Simulation summary

substitutionally P-doped Σ5 (210)[001] symmetric tilt GB in fcc Cu, one P atom per 0.14 nm² of boundary, pulled along its normal at 0 K with the lateral lattice held, 30-site bicrystal 3.6 Å across at its narrowest with boundaries 12 Å apart by RPBE (remark: not checked against measurements; usually a few % past an instability) → ideal tensile strength (the highest normal stress) 11.9 GPa
TiN (Fm-3m), ordered alloy with Si on 1 of 8 N sites, neutral Ti8N7Si cell of symmetry Fm-3m, in tension along [100], other stresses relaxed by PBEsol (remark: not checked against measurements; earlier instabilities weren't tested; the pure host has one before its peak) → ideal tensile strength (first peak of the true stress) 31.0 GPa, engineering tensile strain at the peak stress 15 %, change in the ideal tensile strength from the pure host's -6.7 %